Calculated properties

wurtzite AlN doped with 8.33% Y on the cation sites, (0001) film, 0% biaxial strain, Al₄₄Y₄N₄₈ SQS cell, homogeneous polarization switching via the h-BN-like structure by GGA-PBEsol => spontaneous polarization (half the charge switched along c) 125.7 μC/cm²
rutile TiO₂, substitutional ruthenium on the titanium site (Ru_{Ti}), charge +1, spin 3/2, about D2h symmetry, nucleus: O with 3 Ti at 1.95 to 1.96 Å, 4.09 Å from the atom with the most spin, mean of 8 alike by r2SCAN on HSE06 geometries (remark: in a test radical the isotropic part was over 25% off the all-electron value) => isotropic ¹⁷O hyperfine coupling a -0.23 MHz, axial ¹⁷O hyperfine coupling b (A∥ = a + 2b) -0.27 MHz
initially clean GaAs(110) surface with Cl added to a coverage of 5.9 × 10¹⁴ cm⁻², recoil ejection of GaCl from the surface, single trajectory, 4.296 eV kick to the whole GaCl group along the outward normal (2 Ga-As and 1 Ga-Cl surface bonds, Ga 1.95 Å below the topmost atom), 1.35 nm² surface cell at 0 K by r2SCAN molecular dynamics => gain in potential energy (at 21.09 fs) 0.69 eV, gain in potential energy (at 42.07 fs) 1.74 eV, gain in potential energy (at 66.58 fs) 2.59 eV, gain in potential energy (at 102.31 fs) 3.03 eV, gain in potential energy (at 151.43 fs) 3.26 eV, gain in potential energy (at 205.01 fs) 3.30 eV
borophosphosilicate glass (BPSG) with 3 B and 2 P atoms per 14 Si atoms (Si₂₈B₆P₄O₇₅ cell), reaction B-O + H2S → B-SH + H-O of one molecule with one B-O bond, at one 1.36 Å bond picked for a low product, with the attacked B bonded to 3 O, and the leaving O to 1 B and 1 Si at an angle of 149° to the bond, at the transition state by r2SCAN+rVV10 (remark: the glass is a bond-switching model) => Bader charge of the attacked B 2.31 e, Bader charge of the leaving O -1.52 e, Bader charge of the molecule's S -0.36 e, Bader charge of the transferred H 0.45 e
hexagonal WC (P6̄m2), vanadium diffusion by exchange with a vacancy, substitutional on the W site, paired with a W vacancy, chemical potentials limited by the elemental phases or spontaneous vacancy formation, competing compounds neglected by PBEsol on r2SCAN geometries (remark: the same calculation in r2SCAN missed its lab check; diffusion in real samples may be far faster) => activation energy of diffusion with equilibrium vacancies (W-rich) 10.42 eV, activation energy of diffusion with equilibrium vacancies (C-rich) 9.93 eV
the reaction Si3H8* → SiH3SiH2SiH2* + H* on Ru/Si-terminated CsCl-type RuSi(110) precovered with 2.1 tmm per nm², 0.97 nm² cell, tmm: trimethylenemethane by rev-vdW-DF2 (remark: this method missed its lab check on clean surfaces' barriers; an adsorbate has partly split; it may split as it lands) => activation barrier from the adsorbed reactant 1.16 eV
gaseous HfCpMe, name: (cyclopentadienyl)(methyl)hafnium by binary-encounter-Bethe (BEB) theory on G0W0 levels//ωB97X-D3(BJ) (remark: not checked against measurements; spin-contaminated) => total electron-impact ionization cross section at 50 eV 21.5 Å², total electron-impact ionization cross section at 70 eV 21.9 Å², total electron-impact ionization cross section at 100 eV 20.8 Å², total electron-impact ionization cross section at 200 eV 15.9 Å², total electron-impact ionization cross section at 500 eV 9.15 Å², total electron-impact ionization cross section at 1000 eV 5.50 Å²
cubic Y2O3 (Ia-3), Si on Y's site, on the Y site with 6 O neighbours at a mean 2.28 Å, net spin 1 μB at charge +2 and 0 μB at charge +1 by r²SCAN (remark: from an extrapolated curve; such values missed their lab check) => relaxation energy (charge +2, from the geometry of charge +1) 0.74 eV, Huang Rhys factor (charge +2, from the geometry of charge +1) 20
bare wurtzite ZnO(10-10), reaction ZrCl4 → ZrCl3* + Cl* (dissociative adsorption), 1.34 nm² cell by transition-state theory on r2SCAN+rVV10 (remark: this method missed its lab check on barriers) => log10 of the rate constant of crossing the barrier in s⁻¹ (from the adsorbed state, 100 °C) 7.7, log10 of the rate constant of crossing the barrier in s⁻¹ (from the adsorbed state, 200 °C) 8.9, log10 of the rate constant of crossing the barrier in s⁻¹ (from the adsorbed state, 300 °C) 9.6, log10 of the rate constant of crossing the barrier in s⁻¹ (from the adsorbed state, 400 °C) 10.1
V_O + H near the interface of a-Al₂O₃ on a-SiO₂, within non-crystalline Al₂O₃, 1.2 Å from interface no. 2 by r²SCAN (remark: one site in one model; a lower structure may be missing; not checked against measurements) => binding energy (positive if bound) relative to interstitial H 4.3 Å into the amorphous SiO2 (Fermi level at mid-gap of amorphous Al2O3) 1.08 eV
the reaction TaBr5* → TaBr4* + Br* on Al-terminated Al3Ta(110) precovered with 17.2 H per nm², 1.4 nm² cell by rev-vdW-DF2 (remark: this method missed its lab check on clean surfaces' barriers; the saddle has no imaginary mode on a rigid slab; the surface itself rearranges; the layer rearranges into a higher form than its reference, and a lower one may exist; the search may have missed a lower arrangement of the layer; may include a further rebuilding of the surface; any barrier to entering the layer is left out; the saddle is mainly another motion than the bond's breaking) => energy of the transition state relative to the gas-phase reactant -1.15 eV
Σ9 (221) symmetric tilt grain boundary about the [11̄0] axis in CsCl-type NiAl with Mg in place of Ni, boundary loaded with 4.06 solute atoms per nm² by r2SCAN + Landauer transport (remark: this method missed its lab check on pure metals' clean boundaries; a lower structure may exist; may not be converged) => specific resistance added to the clean boundary's -0.030 fΩ m², specific resistance 1.08 fΩ m², mean electron reflection probability 53.4 %, Landauer conductance per area 0.4935 ×10¹⁵ S/m²
(0001) face of beta-Si₃N₄ carrying 6.0 NH₂ sites and 6.0 NH sites per nm², band of the Si-N stretch of NH2 bonded to Si (mixed with the motion of the slab's own bonds; 5 modes per cell) at the reacting site before the step Mo(CO)6 → Mo(CO)5* + CO, computational cell 1.5 nm² in area by r2SCAN+rVV10 (remark: such values missed their lab check in r2SCAN+rVV10) => harmonic wavenumber (intensity-weighted mean) 835 cm-1, harmonic wavenumber with D in place of H 793 cm-1
α-cristobalite SiO2(101) with 4.9 single silanols per nm², band of the O-H stretch of hydrogen-bonded OH bonded to Si (one mode per cell) at the reacting site after the step O-HfBr3* + NH3 → O-HfBr2(NH2)* + HBr (earlier: HfBr4 binds at O-H and loses Br as HBr), 1.6 nm² cell by r2SCAN+rVV10 (remark: such values missed their lab check in r2SCAN+rVV10; the product may have lower forms; rough for a hydrogen-bonded group) => anharmonic wavenumber (Morse estimate) 2813 cm-1
Co(CH3CH(CH2)NC(CH3)NCH(CH3)CH3) adsorbed on Co/Si-terminated CoSi(100) precovered with 15.4 Si per nm², slab area 1.56 × 10⁻¹⁴ cm² per cell by rev-vdW-DF2 (remark: this method missed its lab check on clean surfaces; the surface itself rearranges; the layer rearranges into a higher form than its reference, and a lower one may exist; the layer is metastable; it binds differently on the clean surface) => change in adsorption energy from the clean surface (positive if weaker) -1.07 eV
rutile GeO₂, substitutional copper on the germanium site (Cu_{Ge}), charge 0, spin 3/2, about Cs symmetry, nucleus: O with 2 Ge at 1.84 to 1.86 Å and 1 Cu at 1.90 Å, 1.9 Å from the atom with the most spin by r2SCAN on HSE06 geometries => quadrupole coupling eQVzz/h of ¹⁷O 7.60 MHz, net spin on the atom (in its Voronoi cell) 0.164 electrons